Calculations on MgZnSi2N4 (space group Pc) with DFT-r2SCAN yield a total magnetic moment per atom of 0.00 μ_B/atom.